Crystal & Symmetry & Case & Functional & Remark & Result \\
\hline
TaF5 adsorbed on amorphous SiO2 with 4.1 OH per nm² & - & coverage 0.69 per nm², intact & r²SCAN+rVV10 & one small patch, and a learned potential made the glass; the surface is metastable, as it has a lower form & shortest bond from adsorbate Ta to surface O 2.19 Å; shortest hydrogen bond (O-H···F, from the surface's H to the acceptor) 1.80 Å; largest change in Ta-F bond length on adsorption 0.078 Å \\
pristine Cu(111) & - & Cl atom (in Cl3MoO; bonded to Mo) of reacted MoOCl4 (split into Cl3MoO (on Cu) and Cl (on Cu)), coverage 1.14 per nm² & RPBE ΔSCF on r²SCAN+rVV10 geometries & its lab check passed, but had no case like this; other products may be lower; a charge-transfer final state, so the main line may lie higher & core-level Cl 2p3/2 binding energy (from the Fermi level, calibrated to one measured line) 197.77 eV \\
SiH$_2$ on β-Si$_3$N$_4$(0001) with surface coverages of 6.0 NH$_2$/nm² and 6.0 NH/nm² & - & coverage 0.67 per nm², intact & r²SCAN+rVV10 & not checked against measurements & adsorption energy (negative if bound) -1.87 eV \\
bare Co(0001) surface & - & HfCl4 adsorbed, 0.84 nm² cell & r²SCAN+rVV10 & - & molecular adsorption energy (negative if bound) -2.20 eV \\
clean (110) surface of NiAl & - & Cl atom (bonded to Al and 2 Ni of the surface) of reacted SiMeCl3 (split into CH3Cl2Si (on Ni) and Cl (on Al and Ni)), coverage 1.08 per nm² & PBEsol ΔSCF on r²SCAN+rVV10 geometries & not checked against measurements; other products may be lower & core-level Cl 2p3/2 binding-energy shift (relative to Cl bonded to Si in gaseous SiMeCl3, after adding the adsorbate-free surface's work function) -2.48 eV \\
the gas-phase reaction SiH2(NHtBu)2 + H2O → SiH(NHtBu)2(OH) + H2 & - & - & ωB97M-V//PBE0-D3(BJ) & - & reaction enthalpy at 298 K -101.3 kJ/mol; Gibbs energy of reaction at 298 K and 1 bar -92 kJ/mol; Gibbs energy of reaction at 500 K and 1 bar -87 kJ/mol; Gibbs energy of reaction at 700 K and 1 bar -82 kJ/mol \\
two-atom system of uncharged Ti and I in free space & - & lowest electronic state found, relative to the separate atoms & scalar-relativistic CCSD(T) & not checked against measurements & interaction energy (0.9 Å apart) 269.5 eV; interaction energy (1 Å apart) 182.3 eV; interaction energy (1.1 Å apart) 122.1 eV; interaction energy (1.2 Å apart) 81.60 eV; interaction energy (1.3 Å apart) 55.69 eV; interaction energy (1.4 Å apart) 37.67 eV \\
substitutional B on the S site in freestanding 1T-HfS$_2$ monolayer & - & - & dielectric-dependent range-separated hybrid r²SCAN & such values missed their lab check & transition level above valence band (+2/+1) 1.21 eV; transition level below conduction band (+2/+1) 1.85 eV; transition level relative to the vacuum level (+2/+1) -6.29 eV \\
gas-phase reaction MoO2Cl2 → MoO2Cl + Cl & - & - & a collision-limit estimate on ωB97M-V//PBE0-D3(BJ) with Lindemann falloff & not checked against measurements & log10 of an upper bound on the rate constant in s⁻¹ (300 °C, in 100 Pa of N2) -20.4 \\
hafnon (HfSiO$_4$) & - & $\mathrm{B_{Si}}$ defect, charge +1, spin 1, about C2v symmetry, nucleus: Hf with 8 O at 2.07 to 2.46 Å, 2.46 Å from the atom with the most spin & DFT-HSE06 & a lower, rearranged state exists; the isotropic part lacks core polarization & principal ¹⁷⁷Hf hyperfine value (smallest in size) -8.34 MHz; principal ¹⁷⁷Hf hyperfine value (middle in size) -8.51 MHz; principal ¹⁷⁷Hf hyperfine value (largest in size) -9.22 MHz \\
the reaction Ir(C2H4)2Cp(g) + 18 H2O(g) → Ir(s) + 9 CO2(g) + 49/2 H2(g) & - & - & ωB97M(2) with measured sublimation enthalpies & the same calculation in ωB97M-V missed its lab check & reaction enthalpy at 298 K 6.64 eV \\
an isolated pair of neutral Ne and I atoms & - & lowest electronic state found, the interaction energy over the bare nuclei's repulsion & scalar-relativistic r²SCAN & not checked against measurements & screening function (0.2 Å apart) 0.249; screening function (0.25 Å apart) 0.192; screening function (0.3 Å apart) 0.153; screening function (0.35 Å apart) 0.124; screening function (0.4 Å apart) 0.102; screening function (0.45 Å apart) 0.0825 \\
amorphous InGaZnO4 & - & O atom (bonded to 2 Ga and 1 Zn; 2.32 Å from the defect) at interstitial H (charge +1; as a hydroxyl; nearest metals Ga at 2.4 Å, Ga at 2.5 Å, Zn at 2.7 Å, Ga at 3.0 Å and Ga at 3.1 Å) & LAK on r²SCAN geometries & such values missed their lab check; a learned potential made the glass & quadrupole coupling C_Q of ¹⁷O 5.34 MHz \\
surface-bound SiClI$_3$ on silicon-terminated NiSi$_2$(111) & - & - & r²SCAN+rVV10//rev-vdW-DF2 & the same calculation in rev-vdW-DF2 missed its lab check & adsorption energy (negative if bound) -0.70 eV; formation energy (against HCl(g), SiH4(g), HI(g) and H2(g)) -3.56 eV \\
gas-phase reaction Mo(MeCp)(CO)2(NO) + Si(NH2)4 → Mo(NH2)(CO)2(NO) + Si(NH2)3(cyclo[C(CH3)CHCHCHCH]) & - & second reactant: a molecular model of an amino group; surface modeled: silicon nitride & transition-state theory with Eckart tunneling on PW6B95-D3(BJ)//ωB97X-D3(BJ) & not checked against measurements; in ωB97M-V at 300 °C it's limited by the products' separation, so only an upper bound; another of the model's groups binds in the highest saddle, which may lie too low & log10 of the rate constant in cm³ molecule⁻¹ s⁻¹ (100 °C, high-pressure limit) -45.7; log10 of the rate constant in cm³ molecule⁻¹ s⁻¹ (200 °C, high-pressure limit) -37.5; log10 of the rate constant in cm³ molecule⁻¹ s⁻¹ (300 °C, high-pressure limit) -32.3; log10 of the rate constant in cm³ molecule⁻¹ s⁻¹ (400 °C, high-pressure limit) -29.6 \\
vanadium-doped tetragonal HfO$_2$ (P42/nmc), 12.5% of cation sites occupied by V, with compensating vacancies on 3.12% of cation sites & - & stress-free, one quasi-random Hf27V4O64 cell & DFT (LDA) & not checked against measurements; the tetragonal cell is distorted, and is tetragonal only on average & shortest edge of the pseudocubic cell 4.988 Å; middle edge of the pseudocubic cell 4.992 Å; longest edge of the pseudocubic cell 5.161 Å \\
tetragonal P4mm BaTiO$_3$(001) slab between two Ru-terminated RuAl(001) contacts held at the same potential & - & 17 cation planes thick, ending in TiO2, CsCl-type RuAl strained to fit the film, abrupt single-domain model, planes counted from the interface that the polarization points away from & r²SCAN+rVV10 & not checked against measurements; the electrode is strained by up to 5.9% & out-of-plane polar cation-anion offset in cation plane 7 0.11 Å; out-of-plane polar cation-anion offset in cation plane 8 0.09 Å; out-of-plane polar cation-anion offset in cation plane 9 0.11 Å; out-of-plane polar cation-anion offset in cation plane 10 0.09 Å; out-of-plane polar cation-anion offset in cation plane 11 0.11 Å; out-of-plane polar cation-anion offset in cation plane 12 0.09 Å \\
amorphous Ga-Zn oxide (Ga:Zn = 5:1) & - & O atom (bonded to 3 Ga; 2.81 Å from the defect) at an O vacancy holding one H (charge +1; as H on metal; the missing O was bonded to 3 Ga; nearest metals Ga at 1.8 Å, Ga at 2.0 Å, Ga at 2.0 Å, Zn at 3.2 Å and Ga at 3.4 Å) & LAK on r²SCAN geometries & such values missed their lab check; a learned potential made the glass; includes a lasting rearrangement of the glass & quadrupole coupling C_Q of ¹⁷O 4.94 MHz \\
gaseous CH2C≡CH & - & name: propargyl radical & CCSD(T)//ωB97X-D3(BJ) & not checked against measurements & vertical ionization energy 8.64 eV; vertical electron affinity 0.63 eV; anion vertical detachment energy 1.42 eV \\
the reaction SiClN(C(CH3)(NCH(CH3)2))(CH(CH3)2)* → iPr-amd* + SiCl* on Ni/Si-terminated NiSi(111) & - & iPr-amd: N,N'-diisopropylacetamidinate & rev-vdW-DF2 & this method missed its lab check; the surface itself rearranges & activation barrier from the adsorbed reactant 0.89 eV \\
amorphous In-Ga-Zn-O (In:Ga:Zn = 1:2:1) & - & Zn atom (bonded to 3 O; to 4 O without the defect; 2.32 Å from the defect) at an O vacancy holding one H (charge -1; as H on metal; the missing O was bonded to 1 Ga and 3 Zn; nearest metals Zn at 1.7 Å, Zn at 1.8 Å, Zn at 2.3 Å, Ga at 2.8 Å and In at 3.5 Å) & HSE06 on r²SCAN geometries & such values missed their lab check; a learned potential made the glass; metals trap two of the electrons, and in HSE06 such forms are almost never as stable as charge +1 & quadrupole coupling C_Q of ⁶⁷Zn -53.6 MHz \\
pristine Rh(111) & - & surface Rh atom (bonded to 9 Rh, and to N of the adsorbate; 0.1 Å above the adsorbate-free surface's top heavy atom; one of 3 alike) beside intact adsorbed NO, coverage 1.01 per nm² & r²SCAN+rVV10 & - & shortest bond length Rh-Rh 2.65 Å; longest bond length Rh-Rh 2.75 Å; bond length Rh-N (to the adsorbate) 2.01 Å \\
amorphous In-Zn mixed oxide with a molar In-to-Zn ratio of 1:3 & - & In atom (neighbours O at 2.04, 2.11, 2.13, 2.14 and 2.44 Å; nearest metal Zn at 3.06 Å; 2.52 Å from the defect) at an O vacancy (charge +1; the missing O was bonded to 2 In and 2 Zn; nearest metals In at 2.0 Å, Zn at 2.4 Å, In at 2.5 Å, Zn at 2.7 Å and Zn at 2.8 Å) & LAK on r²SCAN geometries & a learned potential made the glass; it may ionize in a larger cell; this form is never the stable one in HSE06 & net s spin on the atom (in its PAW sphere) 0.005 electrons; net p spin on the atom (in its PAW sphere) 0.001 electrons; net d spin on the atom (in its PAW sphere) 0.002 electrons \\
EtOH adsorbed on fluorinated α-Al2O3(0001), with 15.3 bridging F per nm² & - & coverage 0.73 per nm², intact & r²SCAN+rVV10 & - & net Bader charge on the adsorbate 0.02 e; vacuum level shift on adsorption -0.14 eV \\
diamond cubic Si & Fd$\bar{3}$m & $\mathrm{Hf_{i}}$ defect, net spin 2 μB at charge +2 and 3 μB at charge +1 & HISS & the spin is unsure; such barriers missed their lab check, and real ones can be far lower & Marcus capture barrier (electron capture at charge +2) 1.87 eV; Marcus capture barrier (hole capture at charge +1) 0.60 eV \\
tetragonal (P42/nmc) ZrO2 with La on 6.25% of the cation sites, Gd on 6.25% of the cation sites and compensating vacancies on 3.12% of the O sites & - & stress-free, one quasi-random Zr28La2Gd2O62 cell & DFT-HSE06 & not checked against measurements & shortest edge of the pseudocubic cell 5.141 Å; middle edge of the pseudocubic cell 5.142 Å; longest edge of the pseudocubic cell 5.195 Å \\
the reaction Ru(CH2CHCHCH2)(PhEt)* → Ru(CH2CHCHCH)(PhEt)* + H* on Ru(0001) precovered with 10.1 H per nm² & - & 1.59 nm² cell, PhEt: ethylbenzene & RPBE//rev-vdW-DF2 & the barrier may be far too high, as the path may not begin at the reactant's lowest pose; the search may have missed a lower arrangement of the layer & activation barrier from the adsorbed reactant 1.26 eV; energy of the transition state relative to the gas-phase reactant 1.28 eV; energy of the transition state less that on the clean surface, both relative to the gas 0.84 eV \\
gaseous FeF(CO)4⁺ & - & quintet, cation of: tetracarbonylfluoroiron & r²SCAN-D4//ωB97X-D3(BJ) & a ground state's spin is unsure & electronic energy of the singlet relative to the quintet -0.75 eV; electronic energy of the triplet relative to the quintet -0.14 eV \\
reaction 2 Ru(EtCp)2(g) + 3 SiH4(g) → Ru2Si3(s) + 8/3 cyclo[C(CHCH3)CHCHCHCH](g) + 8/3 C2H4(g) + 4 CH4(g) & - & - & optB88-vdW//rev-vdW-DF2 & this method missed its lab check, putting depositions too far uphill & electronic reaction energy -3.26 eV; reaction free energy with each gas at 1 bar (200 °C) -6.36 eV; reaction free energy with each gas at 1 bar (300 °C) -7.09 eV; reaction free energy with each gas at 1 bar (400 °C) -7.80 eV \\
rutile TaO2 & P42/mnm & r2SCAN structure & PBEsol + Boltzmann transport with a constant mean free path & not checked against measurements; the lattice has imaginary phonons at 295 K in one or more functionals & transverse orbital magnetoresistance Δρ/ρ (averaged over three axes, with field times mean free path at 100 T nm) 0.17 %; transverse orbital magnetoresistance Δρ/ρ (averaged over three axes, with field times mean free path at 1000 T nm) 11 %; longitudinal orbital magnetoresistance Δρ/ρ (averaged over three axes, with field times mean free path at 100 T nm) 0.13 %; longitudinal orbital magnetoresistance Δρ/ρ (averaged over three axes, with field times mean free path at 1000 T nm) 7.2 % \\
Os_Mo in free-standing monolayer 2H-MoSe$_2$ & - & - & r²SCAN+rVV10 & a lower bound, as the guest's own compounds aren't counted; not checked against measurements & formation energy when neutral (Mo-rich, with Os from hcp Os) 2.95 eV; formation energy when neutral (Se-rich, with Os from hcp Os) 0.90 eV \\
orthorhombic LaMgRh & Pnma & r2SCAN structure, axes b < a < c & HSE06 + Boltzmann transport with a constant mean free path & not checked against measurements & transverse orbital magnetoresistance Δρ/ρ (averaged over three axes, with field times mean free path at 100 T nm) 3.3 %; transverse orbital magnetoresistance Δρ/ρ (averaged over three axes, with field times mean free path at 1000 T nm) 56 %; longitudinal orbital magnetoresistance Δρ/ρ (averaged over three axes, with field times mean free path at 100 T nm) 1.4 %; longitudinal orbital magnetoresistance Δρ/ρ (averaged over three axes, with field times mean free path at 1000 T nm) 25 % \\